Calculated properties

## Ac2CrMoO6 (No. 14)
r²SCAN+U results
cell volume per atom: 13 Å³ per atom

## K2Ni3S2 (No. 166)
r2SCAN meta-GGA results
net magnetization: 0.3 μB/atom

## Cs2MgSn3Ge (No. 160)
r2SCAN meta-GGA results
density ρ: 4.35 g/cm^3
energy relative to competing phases: 91 meV per atom
atomization energy per atom: 2.63 eV/atom

## LaAcCl6 (No. 174)
r²SCAN+rVV10 results
net magnetization: 0.0 μB/atom

## Ni8Rh3Pd2H5 (No. 12)
r2SCAN meta-GGA results
net magnetization: 0.4 μB/atom

## KSi3AsS5 (No. 1)
r2SCAN meta-GGA results
cell volume per atom: 23 Å³ per atom

## AgCo2F6 (No. 12)
r²SCAN+U results
density ρ: 4.91 g/cm^3
energy relative to competing phases: 33 meV per atom

## KMg4Ge2Sb (No. 123)
r2SCAN meta-GGA results
enthalpy of formation: -0.4 eV/atom